Computed values

monoclinic Sn₄Ge₃Si₅ [Cm, monoclinic], at 8 GPa; PBE (remark: doubtful: so small a gap may close between the k-points); theoretical band gap 0.1 eV